1. gas-phase dissociation SiH3(CH2Ph)⁺ → SiH3 + CH2Ph⁺: ωB97M-V//ωB97X-D3(BJ) (remark: not checked against measurements) D(0 K) 2.10 eV
2. gas-phase dissociation HfCpMe3⁻ → HfMe3⁻ + Cp: ωB97M-V//ωB97X-D3(BJ) (remark: not checked against measurements; the ion is at best metastable) D(0 K) 4.08 eV
3. gas-phase dissociation CuCp(PF3)⁻ → Cu(PF3) + Cp⁻: ωB97M-V//ωB97X-D3(BJ) (remark: not checked against measurements) D(0 K) 2.31 eV
4. the gas-phase dissociation PO2I⁻ → POI + O⁻: ωB97M-V//ωB97X-D3(BJ) (remark: not checked against measurements) D(0 K) 5.86 eV